the orthorhombic SnCuMn2 (100) surface (space group Ama2, No. 40) (8.6 Å thick film) was studied in LDA, where its calculated band gap equals 0.00 eV. Within PBEsol, the monoclinic AgSe (010) surface (space group C2/c, No. 15) (4.1 Å thick film) (remark: doubtful) is found to have a specific surface energy of 0.75 J/m².